Calculated properties

DFT (r2SCAN) gives an O atom (bonded to 1 In and 3 Zn; 3.40 Å from the defect) at an O vacancy holding two H (charge +2; as one H on metal and a hydroxyl; the missing O was bonded to 3 In and 1 Zn; nearest metals Zn at 2.1 Å, In at 2.1 Å, In at 2.2 Å, In at 2.7 Å and Zn at 2.8 Å) in amorphous In-Zn mixed oxide with a molar In-to-Zn ratio of 1:3 (remark: such values missed their lab check; a learned potential made the glass) a ¹⁷O quadrupole coupling constant (C_Q) of -1.46 MHz and an asymmetry ηQ of the quadrupole coupling tensor of 0.47.

DFT (r2SCAN) predicts that an O atom (bonded to 1 In and 2 Ga; 3.56 Å from the defect) at interstitial H (charge -1; as H on metal; nearest metals Ga at 1.6 Å, Ga at 2.4 Å, Zn at 2.5 Å, Zn at 3.0 Å and In at 3.5 Å) in amorphous In-Ga-Zn-O (In:Ga:Zn = 2:2:1) (remark: such values missed their lab check; a learned potential made the glass; usually not the lowest form at this charge; includes a lasting rearrangement of the glass) has a ¹⁷O quadrupole coupling constant (C_Q) of 6.12 MHz and an asymmetry ηQ of the quadrupole coupling tensor of 0.04.

LAK on r2SCAN geometries predicts that an O atom (neighbours Zn at 2.06 Å (which has 4 O), In at 2.09 Å (5 O), In at 2.12 Å (3 O), In at 2.17 Å (5 O); 2.53 Å from the defect) at an O vacancy holding one H (charge -1; as H on metal; the missing O was bonded to 1 In, 1 Ga and 1 Zn; nearest metals Ga at 1.8 Å, Zn at 1.9 Å, In at 2.6 Å, Ga at 2.8 Å and Ga at 3.4 Å) in underdense amorphous InGaZnO₄ of density 5.53 g/cm³ (remark: such values missed their lab check; a learned potential made the glass; metals trap two of the electrons, and in HSE06 such forms are almost never as stable as charge +1; the sign means little, as η is near 1) has a ¹⁷O quadrupole coupling constant (C_Q) of 1.91 MHz and an asymmetry ηQ of the quadrupole coupling tensor of 0.98.

HSE06 on r2SCAN geometries predicts that an O atom (bonded to 1 In and 2 Ga at 1.78 to 2.15 Å) in amorphous In-Ga-Zn-O (In:Ga:Zn = 2:1:2) (undefected host, quenched structure no. 4) (remark: such values missed their lab check; a learned potential made the glass) has a ¹⁷O quadrupole coupling constant (C_Q) of 4.66 MHz.

HSE06 on r2SCAN geometries gives an O atom (bonded to 3 In and 1 Zn; 2.45 Å from the defect) at interstitial H (charge -1; as a hydroxyl; nearest metals Zn at 2.2 Å, In at 2.4 Å, In at 2.6 Å, Ga at 2.7 Å and Zn at 3.2 Å) in amorphous In-Ga-Zn-O (In:Ga:Zn = 4:1:1) (remark: such values missed their lab check; a learned potential made the glass; the structure isn't a minimum in HSE06; metals trap two of the electrons, and in HSE06 such forms are almost never as stable as charge +1; includes a lasting rearrangement of the glass) a ¹⁷O quadrupole coupling constant (C_Q) of -1.72 MHz.

HSE06 on r2SCAN geometries gives an O atom (neighbours Zn at 1.98 Å (which has 5 O), Ga at 2.01 Å (5 O), In at 2.18 Å (5 O), In at 2.25 Å (5 O); 2.79 Å from the defect) at an O vacancy (charge +2; the missing O was bonded to 3 In; nearest metals In at 2.3 Å, In at 2.5 Å, In at 2.7 Å, Ga at 3.3 Å and Ga at 3.9 Å) in amorphous In-Ga-Zn-O (In:Ga:Zn = 1:2:1) (remark: such values missed their lab check; a learned potential made the glass) a ¹⁷O quadrupole coupling constant (C_Q) of -1.79 MHz and an asymmetry ηQ of the quadrupole coupling tensor of 0.77.

LAK on r2SCAN geometries gives an O atom (bonded to 1 Ga and 3 Zn; 3.26 Å from the defect) at interstitial H (charge +1; as a hydroxyl; nearest metals Zn at 2.3 Å, Zn at 2.5 Å, Ga at 2.5 Å, In at 2.9 Å and Ga at 3.0 Å) in amorphous In-Ga-Zn-O (In:Ga:Zn = 1:1:2) (remark: such values missed their lab check; a learned potential made the glass) a ¹⁷O quadrupole coupling constant (C_Q) of 2.60 MHz.

HSE06 on r2SCAN geometries gives an O atom (bonded to 1 In and 3 Zn; 2.84 Å from the defect) at interstitial H (charge +1; as a hydroxyl; nearest metals Zn at 2.3 Å, Zn at 2.4 Å, Zn at 2.4 Å, Zn at 2.5 Å and Zn at 2.9 Å) in amorphous In-Zn oxide (In:Zn = 1:5) (remark: such values missed their lab check; a learned potential made the glass; includes a lasting rearrangement of the glass) a ¹⁷O quadrupole coupling constant (C_Q) of 2.32 MHz.

HSE06 on r2SCAN geometries gives an O atom (bonded to 2 Ga and 1 Zn; 2.91 Å from the defect) at an O vacancy holding one H (charge -1; as H on metal; the missing O was bonded to 1 In and 2 Ga; nearest metals Ga at 1.7 Å, In at 1.8 Å, Ga at 2.3 Å, Ga at 3.2 Å and Ga at 3.3 Å) in amorphous In-Ga-Zn-O (In:Ga:Zn = 1:4:1) (remark: such values missed their lab check; a learned potential made the glass; metals trap two of the electrons, and in HSE06 such forms are almost never as stable as charge +1; the sign means little, as η is near 1) a ¹⁷O quadrupole coupling constant (C_Q) of -5.15 MHz.

LAK on r2SCAN geometries predicts that an O atom (bonded to 3 Ga; 3.98 Å from the defect) at an O vacancy (charge +2; the missing O was bonded to 3 Ga; nearest metals Ga at 2.2 Å, Ga at 2.3 Å, Ga at 2.7 Å, Ga at 3.3 Å and Ga at 3.8 Å) in Ga₂O₃ in the amorphous phase (remark: such values missed their lab check; a learned potential made the glass) has a ¹⁷O quadrupole coupling constant (C_Q) of 3.87 MHz.

r2SCAN with semicore states predicts that an O atom (bonded to 4 Zn at 1.91 to 2.05 Å) in amorphous Ga-Zn mixed oxide with a molar Ga-to-Zn ratio of 1:5 (undefected host, quenched structure no. 1) (remark: such values missed their lab check; a learned potential made the glass) has a ¹⁷O quadrupole coupling constant (C_Q) of 1.83 MHz.

LAK on r2SCAN geometries gives an O atom (bonded to 3 In and 1 Zn; 3.35 Å from the defect) at interstitial H (charge +1; as a hydroxyl; nearest metals Zn at 2.4 Å, Zn at 2.6 Å, In at 2.6 Å, In at 2.8 Å and In at 3.0 Å) in amorphous In-Zn oxide (In:Zn = 1:1) (remark: such values missed their lab check; a learned potential made the glass) a ¹⁷O quadrupole coupling constant (C_Q) of -1.17 MHz.

DFT (r2SCAN) gives an O atom (bonded to 3 In; to 4 In without the defect; 3.28 Å from the defect) at an O vacancy (charge +2; the missing O was bonded to 4 In; nearest metals In at 2.0 Å, In at 2.2 Å, In at 2.3 Å, In at 3.0 Å and Ga at 3.2 Å) in amorphous In-Ga mixed oxide with a molar In-to-Ga ratio of 3:1 (remark: such values missed their lab check; a learned potential made the glass) a ¹⁷O quadrupole coupling constant (C_Q) of 4.13 MHz and an asymmetry ηQ of the quadrupole coupling tensor of 0.23.

HSE06 on r2SCAN geometries gives an O atom (bonded to 1 In, 1 Ga and 2 Zn; to 2 In and 1 Ga without the defect; 3.41 Å from the defect) at interstitial H (charge -1; as a hydroxyl; nearest metals In at 2.5 Å, In at 2.6 Å, In at 2.6 Å, In at 2.7 Å and Zn at 3.4 Å) in amorphous In-Ga-Zn oxide (In:Ga:Zn = 5:1:3) (remark: such values missed their lab check; a learned potential made the glass; it may ionize in a larger cell; metals trap two of the electrons, and in HSE06 such forms are almost never as stable as charge +1; includes a lasting rearrangement of the glass) a ¹⁷O quadrupole coupling constant (C_Q) of -3.16 MHz.

LAK on r2SCAN geometries predicts that an O atom (bonded to 3 In at 2.12 to 2.23 Å) in amorphous In-Zn mixed oxide with a molar In-to-Zn ratio of 2:1 (undefected host, quenched structure no. 1) (remark: such values missed their lab check; a learned potential made the glass) has a ¹⁷O quadrupole coupling constant (C_Q) of 3.62 MHz.

LAK on r2SCAN geometries gives an O atom (bonded to 1 In and 2 Ga; 1.99 Å from the defect) at interstitial H (charge -1; as a hydroxyl; nearest metals Zn at 2.4 Å, Zn at 2.4 Å, Ga at 2.5 Å, Zn at 2.6 Å and Ga at 2.8 Å) in amorphous In-Ga-Zn-O (In:Ga:Zn = 4:2:3) (remark: such values missed their lab check; a learned potential made the glass; it may ionize in a larger cell; metals trap two of the electrons, and in HSE06 such forms are almost never as stable as charge +1) a ¹⁷O quadrupole coupling constant (C_Q) of 4.39 MHz.

LAK on r2SCAN geometries predicts that an O atom (bonded to 2 Ga and 1 Zn; 3.31 Å from the defect) at an O vacancy holding one H (charge -1; as H on metal; the missing O was bonded to 2 Ga and 1 Zn; nearest metals Ga at 1.4 Å, Zn at 1.5 Å, Ga at 2.1 Å, Zn at 3.1 Å and Ga at 3.3 Å) in amorphous Ga-Zn mixed oxide with a molar Ga-to-Zn ratio of 2:1 (remark: such values missed their lab check; a learned potential made the glass; metals trap two of the electrons, and in HSE06 such forms are almost never as stable as charge +1) has a ¹⁷O quadrupole coupling constant (C_Q) of 4.07 MHz.

HSE06 on r2SCAN geometries predicts that an O atom (bonded to 1 Ga and 2 Zn at 1.80 to 2.02 Å) in amorphous Ga-Zn mixed oxide with a molar Ga-to-Zn ratio of 1:2 (undefected host, quenched structure no. 2) (remark: such values missed their lab check; a learned potential made the glass) has a ¹⁷O quadrupole coupling constant (C_Q) of 5.19 MHz.

DFT (r2SCAN) predicts that an O atom (bonded to 3 In, 1 Ga and 1 Zn; to 2 In and 1 Ga without the defect; 3.64 Å from the defect) at interstitial H (charge -1; as H on metal; nearest metals Ga at 1.7 Å, In at 1.9 Å, Zn at 2.2 Å, Ga at 3.0 Å and In at 3.4 Å) in amorphous In-Ga-Zn oxide (In:Ga:Zn = 3:1:2) (remark: such values missed their lab check; a learned potential made the glass; the structure isn't a minimum in HSE06; usually not the lowest form at this charge; the sign means little, as η is near 1) has a ¹⁷O quadrupole coupling constant (C_Q) of 1.79 MHz and an asymmetry ηQ of the quadrupole coupling tensor of 0.99.

HSE06 on r2SCAN geometries gives an O atom (bonded to 3 Ga at 1.86 to 1.97 Å) in amorphous In-Ga mixed oxide with a molar In-to-Ga ratio of 1:5 (undefected host, quenched structure no. 1) (remark: such values missed their lab check; a learned potential made the glass) a ¹⁷O quadrupole coupling constant (C_Q) of 6.89 MHz.

DFT (r2SCAN) gives an O atom (bonded to 1 In, 1 Ga and 1 Zn; to 1 In, 1 Ga and 2 Zn without the defect; 2.74 Å from the defect) at interstitial H (charge -1; as a hydroxyl; nearest metals Ga at 2.3 Å, Zn at 2.4 Å, Zn at 2.7 Å, Zn at 2.8 Å and In at 3.0 Å) in amorphous In-Ga-Zn-O (In:Ga:Zn = 1:3:6) (remark: such values missed their lab check; a learned potential made the glass; metals trap two of the electrons, and in HSE06 such forms are almost never as stable as charge +1; the sign means little, as η is near 1) a ¹⁷O quadrupole coupling constant (C_Q) of 3.37 MHz and an asymmetry ηQ of the quadrupole coupling tensor of 0.91.

HSE06 on r2SCAN geometries predicts that an O atom (bonded to 1 In, 2 Ga and 1 Zn at 1.90 to 2.27 Å) in amorphous In-Ga-Zn-O (In:Ga:Zn = 2:1:1) (undefected host, quenched structure no. 7) (remark: such values missed their lab check; a learned potential made the glass) has a ¹⁷O quadrupole coupling constant (C_Q) of 4.45 MHz.

DFT (r2SCAN) predicts that an O atom (bonded to 3 In and 1 Zn; 3.34 Å from the defect) at an O vacancy (charge 0; the missing O was bonded to 4 In; nearest metals In at 1.9 Å, In at 2.1 Å, In at 2.3 Å, In at 2.3 Å and In at 3.4 Å) in amorphous In-Ga-Zn-O (In:Ga:Zn = 10:1:1) (remark: such values missed their lab check; a learned potential made the glass) has a ¹⁷O quadrupole coupling constant (C_Q) of 2.35 MHz and an asymmetry ηQ of the quadrupole coupling tensor of 0.82.

HSE06 on r2SCAN geometries gives an O atom (bonded to 1 In and 3 Zn; 3.86 Å from the defect) at interstitial H (charge -1; as a hydroxyl; nearest metals Ga at 2.5 Å, In at 2.5 Å, In at 2.6 Å, In at 2.7 Å and Zn at 2.8 Å) in amorphous In-Ga-Zn oxide (In:Ga:Zn = 1:1:4) (remark: such values missed their lab check; a learned potential made the glass; it may ionize in a larger cell; metals trap two of the electrons, and in HSE06 such forms are almost never as stable as charge +1; includes a lasting rearrangement of the glass) a ¹⁷O quadrupole coupling constant (C_Q) of 2.52 MHz.

DFT (r2SCAN) predicts that an O atom (bonded to 1 Ga and 2 Zn; 2.63 Å from the defect) at an O vacancy holding one H (charge -1; as H on metal; the missing O was bonded to 3 Ga; nearest metals Ga at 1.6 Å, Ga at 1.8 Å, Ga at 2.1 Å, Ga at 3.4 Å and Ga at 3.6 Å) in amorphous In-Ga-Zn-O (In:Ga:Zn = 1:3:2) (remark: such values missed their lab check; a learned potential made the glass; metals trap two of the electrons, and in HSE06 such forms are almost never as stable as charge +1) has a ¹⁷O quadrupole coupling constant (C_Q) of 5.61 MHz and an asymmetry ηQ of the quadrupole coupling tensor of 0.46.

LAK on r2SCAN geometries gives an O atom (bonded to 1 In and 2 Ga; 2.94 Å from the defect) at an O vacancy (charge 0; the missing O was bonded to 1 In and 2 Ga; nearest metals Ga at 1.5 Å, Ga at 1.5 Å, In at 2.3 Å, Ga at 2.7 Å and Ga at 3.5 Å) in amorphous In-Ga-Zn-O (In:Ga:Zn = 2:3:1) (remark: such values missed their lab check; a learned potential made the glass) a ¹⁷O quadrupole coupling constant (C_Q) of 4.07 MHz.